First-principles data

Calculations on La9Sn3N2 [P-3m1] with DFT-r2SCAN yield a bulk modulus of 54 GPa.

With DFT-r2SCAN, we obtain for Ba2CaTaO6 [C2/m] a formation energy of -3.06 eV/atom.

With DFT-r2SCAN, we obtain for SrAg4In6 [P-6m2] a reflectance (450 nm) of 74 %, a reflectance (550 nm) of 76 %, a reflectance (633 nm) of 75 % and a reflectance (650 nm) of 75 %.

With DFT-r2SCAN, we obtain for Y2CoC4 [Ibam] a magnetisation of 0.10 T and a spin polarisation at Fermi level of 6 %.

Calculations on Rh3Zn3Ga [Cmmm] with DFT-r2SCAN yield a reflectance (450 nm) of 49 %, a reflectance (550 nm) of 53 %, a reflectance (633 nm) of 55 % and a reflectance (650 nm) of 54 %.

Calculations on RbAg3TiSe4 [P-43m] with r²SCAN+rVV10 yield an energy above hull of 56 meV/atom, a cohesive energy of 3.63 eV/atom and a density of 4.85 g/cm³.

With r²SCAN+rVV10, we obtain for K6InTe4Cl [P6_3mc] a gap slope with pressure of 74.6 meV/GPa, a theoretical gap slope with log volume of -1.14 eV, a theoretical least direct gap slope with log volume of -1.14 eV and a hydrostatic bulk modulus of 15.3 GPa.

Calculations on Ba4In2Se2S5 [P4/mbm] with r²SCAN+rVV10 yield a field gradient Vzz (In) of 4.76 ×10²¹ V/m², a field gradient's asymmetry (In) of 0.59, a quadrupole coupling size (In) of 88.8 MHz, a highest NQR line (In) of 14.4 MHz, a field gradient Vzz (Se) of -18.4 ×10²¹ V/m² and a field gradient's asymmetry (Se) of 0.02.

With DFT-r2SCAN, we obtain for SrPb(OH)2Br2 [Cm] an electron density of states mass of 1.6 m_e, an effective density of conduction states at 300 K of 4.9e+19 per cm³, a distance to the next conduction band of 1.14 eV, a hole mass of 2.0 m_e, a hole density of states mass of 3.0 m_e and an effective density of valence states at 300 K of 1.3e+20 per cm³.

With DFT-r2SCAN, we obtain for Li3Y3SnS8 [R-3m] a distance to the next valence band of 0.03 eV.

Calculations on SrZrV2O8 [P-3m1] with DFT-r2SCAN yield an electrons per atom (filled shells, Zr 4d) of 1.7, a band centre from the valence band top (filled shells, Zr 4d) of -3.23 eV, an electrons per atom (filled shells, V 3d) of 2.9, a band centre from the valence band top (filled shells, V 3d) of -2.97 eV, an electrons per atom (filled shells, O 2p) of 4.9 and a band centre from the valence band top (filled shells, O 2p) of -1.95 eV.

Calculations on TiSnBi [Fddd] with DFT-r2SCAN yield a unscreened plasma energy of free electrons of 3.41 eV, a least unscreened plasma energy over polarisations of 2.74 eV, a lowest plasmon of 16.16 eV, a sunlight absorbed by an opaque piece of 40 %, a daylight through a 10 nm film of 17 % and a width of hyperbolic range of 0.00 eV.

With r²SCAN+U+rVV10 shifted to the HSE06 gap, we obtain for TlPb2MnCl8 [P2/m] a theoretical onset above band gap of 0.31 eV, an onset of direct absorption at 10 per μm of 0.95 eV, a direct absorption at 589 nm of 4.8 per μm and an efficiency of an ideal solar cell 0.5 μm thick by direct absorption of 12.3 %.

Calculations on Nb6InAl [Pm-3] with DFT-r2SCAN (remark: metallic, and in good metals electrons carry most of the heat) yield a bulk over shear modulus of 4.36, a longitudinal sound speed of 5.15 km/s, a transverse sound speed of 2.16 km/s, a mean sound speed of 2.44 km/s, a Debye temperature of 277 K and a minimum lattice thermal conductivity of 0.77 W/(m K).

Calculations on Cd4Te3O11(TeO3) [P-1] with DFT-r2SCAN yield a nearest neighbours (Te–O) of 1.86 Å and a nearest neighbours (Cd–O) of 2.15 Å.

Calculations on ZrFeAl5 [P4/mmm] with DFT-r2SCAN yield an electrons per atom (filled shells, Zr 4d) of 3.5, a band centre from the Fermi level (filled shells, Zr 4d) of -2.67 eV, an electrons per atom (filled shells, Fe 3d) of 7.2, a band centre from the Fermi level (filled shells, Fe 3d) of -1.99 eV, an electrons per atom (filled shells, Al 3p) of 2.1 and a band centre from the Fermi level (filled shells, Al 3p) of -3.76 eV.

With DFT-r2SCAN, we obtain for Pd7SnSe2 [I4/mmm] a volume of 17.0 Å³/atom.

Calculations on La2MgNi4Sn3 [P-4m2] with DFT-r2SCAN yield a resistivity times mean free path along worst axis of 30.1 ×10⁻¹⁶ Ω m².

Calculations on YPdSn3 [I4mm] with DFT-r2SCAN yield a colour CIELAB (L*) of 84, a colour CIELAB (a*) of -1, a colour CIELAB (b*) of 2 and a colour CIELAB (C*) of 2.

Calculations on ZrNb [P4/nmm] with DFT-r2SCAN yield an electrons per atom (filled shells, Zr 4d) of 3.1, a band centre from the Fermi level (filled shells, Zr 4d) of -1.40 eV, an electrons per atom (filled shells, Nb 4d) of 4.3 and a band centre from the Fermi level (filled shells, Nb 4d) of -1.64 eV.

With DFT-r2SCAN, we obtain for MgZr3Ti [C2/m] an elastic constant (C44) of 35.5 GPa, an elastic constant (C55) of 45.0 GPa, an elastic constant (C66) of 36.2 GPa, an elastic constant (C15) of -1.7 GPa, an elastic constant (C25) of -4.6 GPa and an elastic constant (C35) of 1.7 GPa.

With r²SCAN+rVV10 shifted to the HSE06 gap, we obtain for CdAlBiTe [R3m] a refractive index at long wavelengths of 3.32, an electronic permittivity of 11.0, a refractive index at 589 nm of 3.79, a birefringence at long wavelengths of 0.111, a birefringence at 589 nm of 0.380 and an onset of direct absorption at 1 per μm of 0.75 eV.

With DFT-r2SCAN, we obtain for Ag2CuZnF6 [P2_1/c] a volume of 12.4 Å³/atom.

With DFT-r2SCAN, we obtain for Sn-119 Mossbauer data on Mg4Pd5Sn [P4/mmm] an isomer shift against CaSnO3 or SnO2 (Sn) of 1.75 mm/s, a quadrupole splitting (Sn) of 0.75 mm/s, a field gradient Vzz (Sn) of -9.00 ×10²¹ V/m² and a field gradient's asymmetry (Sn) of 0.00.

Calculations on CrIrPd2 [P4/mmm] with DFT-r2SCAN yield a reflectance (450 nm) of 62 %, a reflectance (550 nm) of 64 %, a reflectance (633 nm) of 72 % and a reflectance (650 nm) of 73 %.

Calculations on Ca4LaPd5 [P4/mmm] with DFT-r2SCAN yield an interband ε2 (3 eV) of 6.3 and an interband ε2 (5 eV) of 4.8.

With DFT-r2SCAN, we obtain for MgAg4Au2 [P1] a resistivity times mean free path along worst axis of 13.2 ×10⁻¹⁶ Ω m².

Calculations on CsCdGaBr4 [P21/m] with r²SCAN+rVV10 yield a volume of 34.5 Å³/atom.

With DFT-r2SCAN, we obtain for InTa4Se8 [F-43m] a site moments (Ta) of 0.09 μB.

With DFT-r2SCAN, we obtain for La2Ni4AuGe3 [P-4m2] a mean Bader charge (La) of 1.58 e, a mean Bader charge (Ni) of -0.32 e, a mean Bader charge (Au) of -0.76 e and a mean Bader charge (Ge) of -0.38 e.

Calculations on NaCu(SO4)2 [C2/m] with DFT-r2SCAN yield an electron density of states mass of 7.0 m_e, an effective density of conduction states at 300 K of 4.6e+20 per cm³, a distance to the next conduction band of its spin of 0.07 eV, a hole mass of 2.8 m_e, a hole density of states mass of 3.3 m_e and an effective density of valence states at 300 K of 1.5e+20 per cm³.

Calculations on CsPH2Cl8 [P-1] with r²SCAN+rVV10 shifted to the HSE06 gap yield a refractive index at long wavelengths of 1.74, an electronic permittivity of 3.03, a refractive index at 589 nm of 1.77, a birefringence at long wavelengths of 0.056, a birefringence at 589 nm of 0.058 and a Abbe number of 33.